Computed values

formula & symmetry & case & theory & remark & result \\
\hline
BaHgAsF & #129 & - & DFT-r2SCAN & doubtful & length of lattice vector c 9.310 Å \\
Ba₂ZrTiO₆ & #123 & under uniaxial strain of -1.2% in the [100] direction & DFT (LDA) & - & length of lattice vector c 4.091 Å; ρ 6.378 g/cm3; average nearest-neighbor distance ⟨dNN⟩ 2.153 Å; shortest center-to-vertex distance in the Ti coordination polyhedron 1.948 Å; longest Ti–neighbour distance in the first coordination sphere 2.046 Å; avg. transverse strain εT 0.306 % \\
PbSiP2 & R3m & -0.8% biaxial strain in the (0001) plane & PBE+D3(BJ) & doubtful & length of lattice vector c 25.32 Å \\
NbZrCN & #123 & under uniaxial strain of -1.5% in the [100] direction & DFT-PBEsol & - & length of lattice vector c 4.542 Å; ρ 7.722 g/cm3; average nearest-neighbor distance ⟨dNN⟩ 2.231 Å; shortest center-to-vertex distance in the Nb coordination polyhedron 2.231 Å; longest Nb–neighbour distance in the first coordination sphere 2.271 Å; avg. transverse strain εT 0.399 % \\
BaSrTiHfO₆ & #82 & under biaxial strain of +2% in the (110) plane & DFT-PBEsol & - & length of lattice vector c 8.232 Å; ρ 6.789 g/cm3; average nearest-neighbor distance ⟨dNN⟩ 2.136 Å; shortest center-to-vertex distance in the Ti coordination polyhedron 1.939 Å; longest Ti–neighbour distance in the first coordination sphere 2.073 Å; relative change in the (110) interplanar spacing -1.203 % \\
Hf3ZrO8 & I-42m & -2.4% biaxial strain in the (100) plane & DFT-PBE & - & length of lattice vector c 10.23 Å; ρ 9.607 g/cm3; average nearest-neighbor distance ⟨dNN⟩ 2.065 Å; shortest center-to-vertex distance in the O coordination polyhedron 2.062 Å; longest O–neighbour distance in the first coordination sphere 2.078 Å; relative change in the (100) interplanar spacing 0.949 % \\
Ag₅InSnSb & #25 & under biaxial strain of -1.5% in the (001) plane & DFT-PBEsol & - & length of lattice vector c 5.315 Å; ρ 9.631 g/cm3; average nearest-neighbor distance ⟨dNN⟩ 2.930 Å; shortest center-to-vertex distance in the Sn coordination polyhedron 2.955 Å; relative change in the (001) interplanar spacing 2.623 % \\
CuCd₂GaS₄ & #121 & under biaxial strain of -2.4% in the (100) plane & DFT-PBE & - & length of lattice vector c 11.12 Å; ρ 4.585 g/cm3; average nearest-neighbor distance ⟨dNN⟩ 2.377 Å; shortest center-to-vertex distance in the S coordination polyhedron 2.323 Å; longest S–neighbour distance in the first coordination sphere 2.536 Å; relative change in the (100) interplanar spacing 3.123 % \\